DFT results

HSE06 on r2SCAN geometries predicts that a Ga atom (neighbours O at 1.84, 1.85 and 1.92 Å; H at 1.55 Å; nearest metal Ga at 2.99 Å; 1.55 Å from the defect) at an O vacancy holding one H (charge -1; as H on metal; the missing O was bonded to 1 In, 1 Ga and 1 Zn; nearest metals Ga at 1.7 Å, In at 2.2 Å, Zn at 2.4 Å, Zn at 3.1 Å and Zn at 3.2 Å) in amorphous In-Ga-Zn oxide (In:Ga:Zn = 1:1:2) (remark: such values missed their lab check; a learned potential made the glass; it may ionize in a larger cell; metals trap two of the electrons, and in HSE06 such forms are almost never as stable as charge +1; the sign means little, as η is near 1) has a ⁷¹Ga quadrupole coupling constant (C_Q) of -21.0 MHz and a quadrupolar asymmetry parameter ηQ of 0.94. LAK on r2SCAN geometries predicts that a Ga atom (bonded to 4 O at 1.82 to 1.86 Å) in amorphous oxide with a metal composition of In:Ga:Zn = 2:3:1 (non-defective cell, melt-quench realization 3) (remark: such values missed their lab check; a learned potential made the glass) has a ⁷¹Ga quadrupole coupling constant (C_Q) of 10.1 MHz. LAK on r2SCAN geometries predicts that a Ga atom (with a share of the trapped electrons; neighbours O at 1.89, 1.91 and 2.00 Å; nearest metal Ga at 2.54 Å; 1.4 Å from the defect) at an O vacancy (charge 0; the missing O was bonded to 3 Ga; nearest metals Ga at 1.4 Å, Ga at 1.7 Å, Ga at 2.3 Å, Ga at 3.0 Å and Ga at 3.6 Å) in Ga2O3 (amorphous) (remark: such values missed their lab check; a learned potential made the glass) has a ⁷¹Ga quadrupole coupling constant (C_Q) of -25.3 MHz and a quadrupolar asymmetry parameter ηQ of 0.78. r2SCAN with semicore states gives a Ga atom (bonded to 4 O at 1.82 to 1.92 Å) in amorphous In-Ga-Zn oxide (In:Ga:Zn = 1:4:1) (defect-free, quenched sample 7) (remark: such values missed their lab check; a learned potential made the glass) a ⁷¹Ga quadrupole coupling constant (C_Q) of 17.3 MHz. HSE06 on r2SCAN geometries predicts that a Ga atom (bonded to 5 O; 3.25 Å from the defect) at interstitial H (charge -1; as H on metal; nearest metals Ga at 1.6 Å, Zn at 2.2 Å, Zn at 2.8 Å, Ga at 2.9 Å and Ga at 3.0 Å) in Ga-Zn-O in the amorphous phase (Ga:Zn at. ratio 5:1) (remark: such values missed their lab check; a learned potential made the glass; usually not the lowest form at this charge) has a ⁷¹Ga quadrupole coupling constant (C_Q) of 20.9 MHz. r2SCAN with semicore states predicts that a Ga atom (bonded to 4 O at 1.85 to 1.90 Å) in In-Ga-O in the amorphous phase (In:Ga at. ratio 1:2) (non-defective cell, melt-quench realization 5) (remark: such values missed their lab check; a learned potential made the glass) has a ⁷¹Ga quadrupole coupling constant (C_Q) of 17.7 MHz. LAK on r2SCAN geometries predicts that a Ga atom (bonded to 4 O; 3.86 Å from the defect) at interstitial H (charge -1; as a hydroxyl; nearest metals Ga at 2.2 Å, Ga at 2.3 Å, In at 2.7 Å, Ga at 3.3 Å and Ga at 3.6 Å) in amorphous In-Ga oxide (In:Ga = 1:5) (remark: such values missed their lab check; a learned potential made the glass; the structure isn't a minimum in HSE06; it may ionize in a larger cell; metals trap two of the electrons, and in HSE06 such forms are almost never as stable as charge +1) has a ⁷¹Ga quadrupole coupling constant (C_Q) of 14.3 MHz. HSE06 on r2SCAN geometries gives a Ga atom (bonded to 4 O; 3.80 Å from the defect) at an O vacancy holding one H (charge +1; as H on metal; the missing O was bonded to 2 Ga and 1 Zn; nearest metals Ga at 1.8 Å, Zn at 2.0 Å, Ga at 2.8 Å, Zn at 3.3 Å and Ga at 3.5 Å) in amorphous In-Ga-Zn oxide (In:Ga:Zn = 1:3:2) (remark: such values missed their lab check; a learned potential made the glass; includes a lasting rearrangement of the glass) a ⁷¹Ga quadrupole coupling constant (C_Q) of -12.1 MHz. r2SCAN gives a Ga atom (bonded to 4 O; to 5 O without the defect; 2.65 Å from the defect) at interstitial H (charge -1; as H on metal; nearest metals In at 1.8 Å, In at 2.0 Å, Ga at 2.7 Å, In at 3.5 Å and In at 3.6 Å) in In-Ga-O in the amorphous phase (In:Ga at. ratio 2:1) (remark: such values missed their lab check; a learned potential made the glass; usually not the lowest form at this charge; includes a lasting rearrangement of the glass; the sign means little, as η is near 1) a ⁷¹Ga quadrupole coupling constant (C_Q) of -13.1 MHz and a quadrupolar asymmetry parameter ηQ of 0.95. LAK on r2SCAN geometries predicts that a Ga atom (bonded to 4 O at 1.81 to 1.94 Å) in amorphous In-Ga-Zn oxide (In:Ga:Zn = 3:1:1) (defect-free, quenched sample 7) (remark: such values missed their lab check; a learned potential made the glass) has a ⁷¹Ga quadrupole coupling constant (C_Q) of 26.9 MHz. r2SCAN gives a Ga atom (neighbours O at 1.84, 1.87 and 1.89 Å; H at 1.52 Å; nearest metal Zn at 2.97 Å; 1.52 Å from the defect) at an O vacancy with one H 3.7 Å away (charge -1; as H on metal; the missing O was bonded to 1 In, 1 Ga and 2 Zn; the metals nearest to the vacant site are Ga at 1.2 Å, Ga at 1.7 Å, Ga at 2.8 Å, Zn at 3.0 Å and In at 3.3 Å) in a-InGaZnO4 (cooling rate 3 K/ps) (remark: such values missed their lab check; a learned potential made the glass; it may ionize in a larger cell; metals trap two of the electrons, and in HSE06 such forms are almost never as stable as charge +1) a ⁷¹Ga quadrupole coupling constant (C_Q) of -28.2 MHz and a quadrupolar asymmetry parameter ηQ of 0.85. HSE06 on r2SCAN geometries predicts that a Ga atom (bonded to 4 O; to 5 O without the defect; 2.90 Å from the defect) at interstitial H (charge +1; as a hydroxyl; nearest metals Ga at 2.5 Å, In at 2.6 Å, In at 2.7 Å, In at 2.8 Å and In at 2.8 Å) in amorphous oxide with a metal composition of In:Ga:Zn = 3:2:1 (remark: such values missed their lab check; a learned potential made the glass) has a ⁷¹Ga quadrupole coupling constant (C_Q) of -27.8 MHz. r2SCAN gives a Ga atom (bonded to 4 O; 3.83 Å from the defect) at an O vacancy holding two H (charge +2; as one H on metal and a hydroxyl; the missing O was bonded to 2 In, 1 Ga and 1 Zn; nearest metals Zn at 2.0 Å, In at 2.2 Å, In at 2.3 Å, Ga at 2.5 Å and In at 3.4 Å) in amorphous oxide with a metal composition of In:Ga:Zn = 1:2:1 (remark: such values missed their lab check; a learned potential made the glass) a ⁷¹Ga quadrupole coupling constant (C_Q) of 14.6 MHz and a quadrupolar asymmetry parameter ηQ of 0.58. HSE06 on r2SCAN geometries gives a Ga atom (neighbours O at 1.86, 1.87 and 1.98 Å; H at 1.54 Å; nearest metal Ga at 2.83 Å; 1.54 Å from the defect) at interstitial H (charge -1; as H on metal; nearest metals Ga at 1.5 Å, Ga at 3.3 Å, Zn at 3.3 Å, Ga at 3.3 Å and Ga at 3.4 Å) in Ga-Zn-O in the amorphous phase (Ga:Zn at. ratio 2:1) (remark: such values missed their lab check; a learned potential made the glass; usually not the lowest form at this charge; includes a lasting rearrangement of the glass) a ⁷¹Ga quadrupole coupling constant (C_Q) of -33.9 MHz and a quadrupolar asymmetry parameter ηQ of 0.81. r2SCAN gives a Ga atom (with a share of the trapped electrons; neighbours O at 1.91, 1.92 and 1.99 Å; nearest metal Zn at 2.53 Å; 1.58 Å from the defect) at an O vacancy with one H 2.5 Å away (charge -1; as H on metal; the missing O was bonded to 1 Ga and 2 Zn; the metals nearest to the vacant site are Ga at 1.6 Å, Zn at 1.7 Å, Zn at 2.2 Å, Ga at 2.9 Å and Ga at 3.3 Å) in Ga-Zn-O in the amorphous phase (Ga:Zn at. ratio 1:1) (remark: such values missed their lab check; a learned potential made the glass; metals trap two of the electrons) a ⁷¹Ga quadrupole coupling constant (C_Q) of 38.6 MHz and a quadrupolar asymmetry parameter ηQ of 0.47. HSE06 on r2SCAN geometries predicts that a Ga atom (bonded to 4 O; 2.64 Å from the defect) at interstitial H (charge -1; as a hydroxyl; nearest metals Ga at 2.3 Å, Ga at 2.5 Å, Ga at 2.6 Å, Zn at 2.6 Å and In at 2.6 Å) in amorphous oxide with a metal composition of In:Ga:Zn = 2:1:2 (remark: such values missed their lab check; a learned potential made the glass; metals trap two of the electrons, and in HSE06 such forms are almost never as stable as charge +1; includes a lasting rearrangement of the glass) has a ⁷¹Ga quadrupole coupling constant (C_Q) of 19.5 MHz.